Calculated properties

According to PBEsol, AuInSn2 (space group P4/mmm, #123) (remark: doubtful) has an average DOS within approximately ±0.2 eV of the Fermi level of 0.440 states/eV per atom and an avg. Fermi velocity vF of 8.228 10⁵ m/s. At the LDA level, HfNbCSn (space group P6_3mc, #186) shows an average DOS within approximately ±0.2 eV of the Fermi level of 0.509 states/eV per atom.